Simulation summary

Formula	Symmetry	Functional	Result
Y-Pt-In compound Y3Pt4In4	Immm	r²SCAN	second-order elastic constant C44 28.7 GPa; second-order elastic constant C55 29.8 GPa; second-order elastic constant C66 63.0 GPa
copper gold indium oxide CuAu2InO6	C2/c	r2SCAN+rVV10	second-order elastic constant C44 14.4 GPa; second-order elastic constant C55 32.0 GPa; second-order elastic constant C66 67.0 GPa; second-order elastic constant C15 12.4 GPa; second-order elastic constant C25 7.0 GPa; second-order elastic constant C35 3.4 GPa